Computed values

We ran DFT-r2SCAN on WVN2 (space group Pmma) and found that its crystal density is 11.59 g/cm^3, its average nearest-neighbour interatomic distance is 2.117 Å, its lattice parameter a is 5.549 Å, its lattice constant b is 2.805 Å, its unit-cell parameter c is 4.839 Å and its mean V-site bond distance (CN = 6) is 2.114 Å.
Experiment gives unstrained SiC (β, face-centered cubic, F-43m) a density of 3.22 g/cm³ (X-ray density). We ran DFT-PBEsol on 3C-SiC (space group #216) (-3% isotropic strain within the (110) plane) and found that its crystal density is 3.380 g/cm^3, its average nearest-neighbour interatomic distance is 1.844 Å, its smallest first-neighbour distance of carbon is 1.844 Å, its longest C–X distance (X = first-shell neighbor) is 1.871 Å and its relative change in the (110) interplanar spacing is 1.107 %.
As measured, InN (wurtzite, P63mc) has a density of 6810 kg/m³ (300 K). When rock-salt InN (initial space group Pmmn) is calculated with DFT-PBE, the crystal density is 8.198 g/cm^3, the average nearest-neighbour interatomic distance is 2.354 Å, the lattice parameter a is 4.708 Å and the shortest In nearest-neighbor distance is 2.354 Å.
We ran r2SCAN+rVV10 on GeSb2S4 (space group R-3m) and found that its crystal density is 4.653 g/cm^3, its average nearest-neighbour interatomic distance is 2.521 Å, its lattice parameter a is 3.449 Å, its unit-cell parameter c is 46.18 Å and its shortest Ge nearest-neighbor distance is 2.420 Å.
When SnHf3O8 (space group #115) is calculated with DFT-PBE, the crystal density is 9.465 g/cm^3, the average nearest-neighbour interatomic distance is 2.055 Å, the lattice parameter a is 3.593 Å, the unit-cell parameter c is 10.63 Å and the mean Sn-site bond distance (CN = 4) is 2.068 Å.
When Ag5Co6Ru3 (space group #156) is calculated with DFT-PBEsol, the crystal density is 10.66 g/cm^3, the average nearest-neighbour interatomic distance is 2.523 Å, the lattice parameter a is 2.667 Å, the unit-cell parameter c is 30.26 Å and the mean Ag-site bond distance (CN = 12) is 2.751 Å.
We ran rev-vdW-DF2 on Mo2WTaS8 (space group #156) and found that its crystal density is 6.171 g/cm^3, its average nearest-neighbour interatomic distance is 2.428 Å, its lattice parameter a is 3.207 Å, its unit-cell parameter c is 24.56 Å and its mean S-site bond distance (CN = 3) is 2.428 Å.
We ran DFT-PBE on ordered Ta0.5Nb0.5C (space group #44) and found that its crystal density is 10.64 g/cm^3, its average nearest-neighbour interatomic distance is 2.274 Å, its lattice parameter a is 3.054 Å, its lattice constant b is 5.756 Å, its unit-cell parameter c is 5.290 Å and its mean C-site bond distance (CN = 6) is 2.276 Å.
When ordered AlP0.6As0.4 (space group #160) is calculated with DFT-PBEsol, the crystal density is 2.928 g/cm^3, the average nearest-neighbour interatomic distance is 2.390 Å, the lattice parameter a is 3.927 Å, the unit-cell parameter c is 48.10 Å and the mean Al-site bond distance (CN = 4) is 2.406 Å.
We ran DFT-PBEsol on Hf5SiN8 (space group #166) and found that its crystal density is 10.04 g/cm^3, its average nearest-neighbour interatomic distance is 2.028 Å, its lattice parameter a is 6.311 Å, its unit-cell parameter c is 14.86 Å and its d_avg (Hf site to first-shell neighbours) is 2.130 Å.
Experiment gives Nb2MgPb3O9 (perovskite, Pm-3m) a density of 8.12 g/cm³ (theoretical density). We ran DFT-PBE on Nb2MgPb3O9 (space group #164) and found that its crystal density is 7.991 g/cm^3, its average nearest-neighbour interatomic distance is 2.131 Å, its lattice parameter a is 5.751 Å, its unit-cell parameter c is 7.078 Å and its mean Pb-site bond distance (CN = 12) is 2.883 Å.
We ran DFT-PBEsol on TaW2CuAl7 (space group Cm) and found that its crystal density is 8.107 g/cm^3, its average nearest-neighbour interatomic distance is 2.629 Å, its lattice parameter a is 9.288 Å, its lattice constant b is 3.712 Å, its unit-cell parameter c is 9.745 Å and its conventional unit-cell parameter β is 102.4 degrees.
When Mg2PbZrO6 (space group Fm-3m) is calculated with DFT-PBEsol, the crystal density is 5.282 g/cm^3, the average nearest-neighbour interatomic distance is 2.212 Å, the lattice parameter a is 8.229 Å and the mean Mg-site bond distance (CN = 12) is 2.909 Å.
When CuCoNb6 (space group #200) (uniaxial strain ε = +0.8% along [001]) is calculated with DFT-r2SCAN, the crystal density is 8.595 g/cm^3, the average nearest-neighbour interatomic distance is 2.590 Å, the smallest first-neighbour distance of niobium is 2.500 Å, the longest Nb–X distance (X = first-shell neighbor) is 3.124 Å and the mean transverse strain ε_trans is -0.171 %.
When AlIn5Pt3 (space group #156) is calculated with DFT-PBEsol, the crystal density is 10.54 g/cm^3 and the average nearest-neighbour interatomic distance is 2.690 Å.
When RuVO4 (space group Cmmm) is calculated with DFT-PBE, the crystal density is 5.835 g/cm^3, the average nearest-neighbour interatomic distance is 1.923 Å, the lattice parameter a is 6.574 Å, the lattice constant b is 6.668 Å, the unit-cell parameter c is 2.804 Å and the mean Ru-site bond distance (CN = 6) is 1.995 Å.